First-principles data

| formula | system | theory | remark | result |
|---|---|---|---|---|
| thermal ALD of TaN on N-terminated ε-TaN(10-11) from TaF5, then (CH3)3CNH2 | doses: 10 Pa for 2 s then 100 Pa for 10 s, with 5 s purges | a mean-field microkinetic model on rev-vdW-DF2 (worse than guessing on published processes) | this model missed its lab check; the model lacks some of a nitride's states, so a lack of growth may be false; no growth of TaN, with solid C favoured; that may be false, as this functional puts deposition too far uphill | net number of N atoms deposited per unit area per cycle at 200 °C 0.00 atoms/nm²; net number of Ta atoms deposited per unit area per cycle at 200 °C 0.00 atoms/nm²; net number of N atoms deposited per unit area per cycle at 300 °C 0.00 atoms/nm²; net number of Ta atoms deposited per unit area per cycle at 300 °C 0.00 atoms/nm²; net number of N atoms deposited per unit area per cycle at 400 °C 0.00 atoms/nm²; net number of Ta atoms deposited per unit area per cycle at 400 °C 0.00 atoms/nm² |
| thermal ALD process for TiN with TiBr4 as the first precursor and (CH3)2NNH2 as the second reactant on N- and Ti-co-terminated TiN(100) | doses: 10 Pa for 2 s then 100 Pa for 10 s, with 5 s purges | a mean-field microkinetic model on r²SCAN+rVV10//rev-vdW-DF2 (worse than guessing on published processes) | this model missed its lab check; the model lacks some of a nitride's states, so a lack of growth may be false; no growth of TiN; that may be false, as this functional puts deposition too far uphill | net number of N atoms deposited per unit area per cycle at 400 °C 0.00 atoms/nm²; net number of Ti atoms deposited per unit area per cycle at 400 °C 0.00 atoms/nm² |